## rhombohedral Na2TaNbO6 (R3, no. 146), +0.5% strain applied along the [0001] axis
DFT-PBE results
average strain perpendicular to the loading direction: -0.117 %